{"formula": "amorphous HfO2 film surface with an areal OH density of 6.7/nm²", "case": "reaction MoO2Cl2 → MoO2Cl* + Cl* at a full inhibitor layer of (dimethylamino)trimethylsilane (bound by SiMe3(NMe2) + H* → SiC3H9* + C2H7N; 2.5 per nm²), 1.19 nm² cell", "xc": "r2SCAN+rVV10", "remark": "one patch of a glass that a learned potential made", "Bader charge of the reacting Hf atom at the transition state [e]": 2.68, "Bader charge of the reacting O atom at the transition state [e]": -1.35, "Bader charge of the reacting Mo atom at the transition state [e]": 2.48, "Bader charge of the reacting Cl atom at the transition state [e]": -0.51}